Zn2Be3O3Te2 [P321] by AFQMC on cohesion (against r2SCAN) → auxiliary-field quantum Monte Carlo correction to the cohesive energy -0.11 eV per atom
NbO2 [P21/c] by HSE06 → theoretical E<sub>gap</sub> 1.18 eV [experiment: NbO2 (I41/a): band gap = 0.88 eV]